{"compound": "InGaP2", "space_group": "Pmn21", "system": "+3% shear strain between [001] and [100]", "method": "GFN1-xTB (tight binding)", "strain energy E_s [meV per atom]": 1.814, "shear stress [GPa]": 0.798}
{"compound": "CrTaNbC₃", "space_group": "#38", "system": "AFM, alternating (100) planes", "method": "DFT-PBEsol", "density ρ [g/cm3]": 9.685, "avg. NN distance r_NN [Å]": 2.122}